Calculated properties

non-crystalline InGaZnO<sub>4</sub>, O atom (bonded to 2 In and 1 Zn; to 3 In without the defect; 3.43 Å from the defect) at an O vacancy holding two H (charge 0; as two H on metals; the missing O was bonded to 1 In, 1 Ga and 1 Zn; nearest metals Ga at 1.8 Å, Zn at 2.2 Å, In at 2.3 Å, Zn at 2.8 Å and Ga at 3.6 Å) by r²SCAN (remark: not checked against measurements; a learned potential made the glass; includes a lasting rearrangement of the glass; with the core hole its sign may differ) -> initial-state O 1s binding energy relative to the average for oxygen in the defect-free film -0.13 eV, defect-induced initial-state shift in the O 1s binding energy of the same atom -0.10 eV